DFT results

Task: estimate the r2SCAN meta-GGA result for Ru5Mo3 [P-6m2].
Answer: enthalpy of formation 0.07 eV atom⁻¹

Task: estimate the r2SCAN meta-GGA result for SnGe3 [R3m].
Answer: a-axis length 4.180 Å, c 20.50 Å, crystallographic density Dx 5.403 g cm⁻³, mean nearest-neighbor separation 2.510 Å, shortest bond length from Ge to its first coordination sphere 2.456 Å and first-shell Ge bond distance (max.) 2.654 Å

Q: What does DFT (PBEsol) give for ZnMg5Se2Te4 [P3m1]?
A: The effective mass of electrons is 0.15 m_e.

Q: What does DFT (PBEsol) give for Ga2Cu2ScMg [P-3m1]?
A: The lowest zone-center optical phonon frequency (negative if imaginary) is 83.10 cm⁻¹.

Task: estimate the DFT (PBEsol) result for TlLiGeF6 [P312] (remark: without LO-TO splitting).
Answer: highest Γ-point phonon frequency 579 cm⁻¹

Task: estimate the TM result for Pt2TaSSe5 [P3m1] (+0.8% (0001) biaxial strain).
Answer: computed energy band gap 0.00 eV

Q: What does DFT (PBEsol) give for VCsS2 [C2/c] ([010] axis strained uniaxially by -3%)?
A: The V/N is 28.4 Å3/atom.

Q: What does DFT (PBEsol) give for CaZrZnGa [F-43m]?
A: The Debye temperature from elastic constants is 325.2 K.

Task: estimate the MS0 result for Pt3SnGe2 [P6/mmm].
Answer: V/N 18.3 Å3/atom

Q: What does HSE06 hybrid DFT give for ZnCd2Be2Te5 [R3m]?
A: The V/N is 28.7 Å3/atom.

Q: What does DFT (PBEsol) give for SrPtPb3 [I4mm] (at 5 GPa) (remark: without LO-TO splitting)?
A: The highest Γ-point phonon frequency is 173 cm⁻¹.

Task: estimate the AM05 result for Al2CuZnPd4 [Cmmm].
Answer: V/N 13.6 Å3/atom